According to SevenNet-0 (machine-learned potential), the (001) surface of LaSbTe (#129) (9.4 Å film) has a surface energy of 0.24 J/m².

According to r2SCAN, Zn substituting for Al in Nb2AlC MAX phase (P63/mmc) (1 in 8) has a lattice constant a of 3.104 Å, a lattice constant c of 13.93 Å, a mean distance from the doped site to its 12 nearest neighbours of 2.984 Å and a change in volume per atom of -0.006 %.

At the LDA level, a free-standing 2D crystal of ordered GeS0.5Se0.5 (#11) (3 layers) (remark: doubtful) shows a mean electron mass of 0.31 electron masses.

According to LDA, the (11-20) surface of intermetallic AlCu (#166) (4.2 Å film) has a density of states within about 0.2 eV of the Fermi level of 0.591 states/eV per atom.

According to PBE, the (100) surface of ordered NiGe0.5Si0.5 (#31) (8.5 Å film) has a work function of 4.65 eV.

According to r2SCAN, S_P (site 1 of 3) in ordered AlP0.5As0.5 (#6) (16.7% S) has a lattice constant a of 6.827 Å, a lattice constant b of 3.949 Å, a lattice constant c of 9.581 Å, a mean distance from the doped site to its 4 nearest neighbours of 2.453 Å and a change in volume per atom of -0.511 %.

At the vdW-DF-C09 level, the (100) surface of MnP-type WP (Pnma) (11.4 Å film) (remark: doubtful: it includes the strain energy of another functional's geometry) shows a surface energy of 2.78 J/m².

According to r2SCAN+rVV10, the tantalum tungsten selenide TaWSe4 (#8) has a calculated band gap of 0.00 eV.

According to PBEsol, N_C (site 2 of 2) in Si2CGe (#156) (1 in 8) has a substitution energy of -0.36 eV.

At the r2SCAN level, the (11-20) surface of ordered Si0.5Ge0.25Sn0.25 (#160) (10.3 Å film, hydrogen-capped) shows an ionization potential of 4.63 eV.

At the PBE0@PBE level, a free-standing 2D crystal of diphosphorus trisulfide (#2) (2 layers) shows a calculated smallest direct gap of 3.674 eV.

According to PBEsol, a neutral vanadium interstitial in lutetium silver vanadium oxide LuAgV4O12 (#2) (36-atom cell) has a largest shift of a host atom of 1.716 Å.

At the PBE level, Li2TaNbS6 (R3) shows an energy of formation of -0.95 eV per atom.

According to MEAM (force field), the (100) surface of intermetallic Fe2Co (#69) (7.1 Å film) has a surface energy of 2.39 J/m².

According to PBE, the (11-20) surface of intermetallic CoNiCu (#156) (3.8 Å film) has a net moment of 0.86 μB per atom.

According to PBEsol, the (010) surface of ordered Hf0.5Ti0.5Ge (#38) (3.8 Å film) has a density of states within about 0.2 eV of the Fermi level of 1.124 states/eV per atom.

At the PBE level, the (100) surface of tantalum tungsten oxide TaWO4 (#65) (14.0 Å film) shows a work function of 4.42 eV.

At the PBE level, the (001) surface of cobalt diphosphide (#14) (10.2 Å film) shows a mean distance to the nearest neighbour of 2.174 Å, a distance between the film's outermost nuclei of 8.204 Å and a shortest distance between two atoms of 2.136 Å.

According to LDA, the (001) surface of PbCl2-type calcium fluoride (13.9 Å film) has an electron affinity of 1.40 eV.

At the PBE level, the (11-20) surface of intermetallic CoPtCu (#156) (4.0 Å film) shows a density of states within about 0.2 eV of the Fermi level of 1.240 states/eV per atom, a spin polarisation near the Fermi level of -62.06 % and a largest spin moment on one atom of 1.980 μB.

When RbI (Fm-3m) is measured, the ionisation energy is 7.3 eV (photoemission threshold). According to PBEsol+D3, the (110) surface of CsCl-type rubidium iodide (#221) (18.5 Å film) has an ionization potential of 4.76 eV.

At the LDA level, the (11-20) surface of InGaAlAs3 (P3m1) (8.2 Å film) shows an electron affinity of 4.26 eV.

According to MACE-MPA-0 (machine-learned potential), neutral Sc_Al (site 1 of 3) in scandium aluminum oxide ScAl3O6 (#146) (40-atom cell, from the pure elements) has a defect formation energy of -0.53 eV.

According to PBE, Pd_Cu in intermetallic ZrCu2Cd (#225) (1 in 16) has a substitution energy of -0.71 eV.